Calculated properties

Within HSE06, a Sn-on-Cd substitution in hawleyite (cadmium sulfide) is found to have a nearest-neighbour Sn–S distance, charge state +2 of 2.44 angstrom, a Δr(Sn) from the lattice site, q = +2 of 0.01 angstrom, a nearest-neighbour Sn–S distance, charge state 0 of 2.70 angstrom and a Δr(Sn) from the lattice site, q = 0 of 0.22 angstrom.